DFT results

Within r2SCAN, Ba2Rh3PtSn4 (space group P-4m2, tetragonal) is found to have a V_zz(Pt) of 16.3 ×10²¹ V/m² and an electric field gradient asymmetry η at the platinum nucleus of 0.00.

Mg2Au2Sb (space group P4/mbm, tetragonal) was studied in r2SCAN, where its V_zz(Au) equals -10.9 ×10²¹ V/m² and its electric field gradient asymmetry η at the gold nucleus equals 0.21.

Au2ZrGe (space group P4/mmm, tetragonal) was studied in r2SCAN, where its V_zz(Au) equals -9.94 ×10²¹ V/m², its electric field gradient asymmetry η at the gold nucleus equals 0.16, its modulus of the gold nuclear quadrupole coupling e²Qq/h equals 131 MHz and its maximum gold nuclear quadrupole resonance (NQR) frequency equals 66.0 MHz.

Within r2SCAN, Cs4AgAuF (space group P21/m, monoclinic) is found to have a V_zz(Au) of -3.80 ×10²¹ V/m², an electric field gradient asymmetry η at the gold nucleus of 0.68, a modulus of the gold nuclear quadrupole coupling e²Qq/h of 50.2 MHz and a maximum gold nuclear quadrupole resonance (NQR) frequency of 27.0 MHz.

Within r2SCAN, Pb2HgNpO8 (space group Cmmm, orthorhombic) is found to have a V_zz(Hg) of -17.5 ×10²¹ V/m², an electric field gradient asymmetry η at the mercury nucleus of 0.96, a modulus of the mercury nuclear quadrupole coupling e²Qq/h of 164 MHz and a maximum mercury nuclear quadrupole resonance (NQR) frequency of 93.9 MHz.

Sr3Ir4In4 (space group I-43m) was studied in r2SCAN, where its V_zz(Ir) equals -14.3 ×10²¹ V/m² and its electric field gradient asymmetry η at the iridium nucleus equals 0.00.

KAgHgBr6 (space group P1, triclinic) was studied in r²SCAN+rVV10, where its V_zz(Hg) equals -45.2 ×10²¹ V/m², its electric field gradient asymmetry η at the mercury nucleus equals 0.32, its modulus of the mercury nuclear quadrupole coupling e²Qq/h equals 423 MHz and its maximum mercury nuclear quadrupole resonance (NQR) frequency equals 215 MHz.

TmHg3 (space group P63/mmc, hexagonal) was studied in r2SCAN, where its V_zz(Hg) equals 13.7 ×10²¹ V/m², its electric field gradient asymmetry η at the mercury nucleus equals 0.94, its modulus of the mercury nuclear quadrupole coupling e²Qq/h equals 128 MHz and its maximum mercury nuclear quadrupole resonance (NQR) frequency equals 72.9 MHz.

Cs2Hg2SnCl4 (space group I4/mmm, tetragonal) was studied in r²SCAN+rVV10, where its V_zz(Hg) equals -37.9 ×10²¹ V/m² and its electric field gradient asymmetry η at the mercury nucleus equals 0.00.

AuZn12Ga6 (space group R-3, rhombohedral) was studied in r2SCAN, where its V_zz(Au) equals 27.5 ×10²¹ V/m², its electric field gradient asymmetry η at the gold nucleus equals 0.00, its modulus of the gold nuclear quadrupole coupling e²Qq/h equals 363 MHz and its maximum gold nuclear quadrupole resonance (NQR) frequency equals 182 MHz.

Within r2SCAN, Mg4IrAg2 (space group R-3m, rhombohedral) is found to have a V_zz(Ir) of -5.20 ×10²¹ V/m², an electric field gradient asymmetry η at the iridium nucleus of 0.00, a modulus of the iridium nuclear quadrupole coupling e²Qq/h of 103 MHz and a maximum iridium nuclear quadrupole resonance (NQR) frequency of 51.3 MHz.

Ca2AgAu2 (space group Immm) was studied in r2SCAN, where its V_zz(Au) equals 27.6 ×10²¹ V/m², its electric field gradient asymmetry η at the gold nucleus equals 0.46, its modulus of the gold nuclear quadrupole coupling e²Qq/h equals 365 MHz and its maximum gold nuclear quadrupole resonance (NQR) frequency equals 189 MHz.

Within r2SCAN, Y5AgSn3 (space group P63/mcm, hexagonal) is found to have a V_zz(Ag) of -5.05 ×10²¹ V/m², an electric field gradient asymmetry η at the silver nucleus of 0.00, a V_zz(Sn) of 8.99 ×10²¹ V/m² and an electric field gradient asymmetry η at the tin nucleus of 0.09.

Within r²SCAN+rVV10, BaYAuTe2S (space group Cmcm, orthorhombic) is found to have a V_zz(Au) of -2.25 ×10²¹ V/m², an electric field gradient asymmetry η at the gold nucleus of 0.75, a modulus of the gold nuclear quadrupole coupling e²Qq/h of 29.7 MHz and a maximum gold nuclear quadrupole resonance (NQR) frequency of 16.2 MHz.

Within r2SCAN, LaY2Pd (space group P4/mmm, tetragonal) is found to have a V_zz(La) of -2.61 ×10²¹ V/m², an electric field gradient asymmetry η at the lanthanum nucleus of 0.00, a modulus of the lanthanum nuclear quadrupole coupling e²Qq/h of 13.0 MHz, a maximum lanthanum nuclear quadrupole resonance (NQR) frequency of 2.78 MHz, a V_zz(Y) of 3.48 ×10²¹ V/m² and an electric field gradient asymmetry η at the yttrium nucleus of 0.00.

Within r2SCAN, Ta3V8Au (space group P3m1, trigonal) is found to have a V_zz(Au) of 2.69 ×10²¹ V/m², an electric field gradient asymmetry η at the gold nucleus of 0.00, a modulus of the gold nuclear quadrupole coupling e²Qq/h of 35.6 MHz and a maximum gold nuclear quadrupole resonance (NQR) frequency of 17.8 MHz.